Simulation summary

HSEsol gives a sheet of GeO [Pca21] (1-layer) a CBM effective mass of 0.90 m_0.
mBJ predicts that CaY2O4 [Cmcm] has a CBM effective mass of 0.92 m_0.
DFT (LDA) predicts that Mg2ZnCdS4 [Cm] has a CBM effective mass of 0.20 m_0.
DFT (LDA) predicts that a sheet of Sn3S4Se2 [C2/m] (2-layer-thick film) (remark: doubtful) has a CBM effective mass of 0.33 m_0.
WC predicts that Al5PAs4 [Imm2] (remark: doubtful) has a CBM effective mass of 0.32 m_0.
DFT-r2SCAN gives CsAsF4 [C2] a CBM effective mass of 1.35 m_0.
r²SCAN+rVV10 gives MoTe2 [P-6m2] (remark: doubtful) a CBM effective mass of 0.55 m_0.
DFT-r2SCAN predicts that CsKPb2Br6 [Amm2] has a CBM effective mass of 0.64 m_0.
DFT-PBEsol gives NaTlCl4 [I41/a] a CBM effective mass of 0.45 m_0.
DFT-PBEsol predicts that K5AuO2Te [P4/mmm] has a CBM effective mass of 0.93 m_0.
SOGGA gives NaLiCuAs [Ama2] (remark: doubtful: the gap is so narrow that the bands may be inverted) a CBM effective mass of 0.32 m_0.
r²SCAN+D3(BJ) gives a sheet of ZrSn2S6 [P-31m] (2-layer-thick film) a CBM effective mass of 0.43 m_0.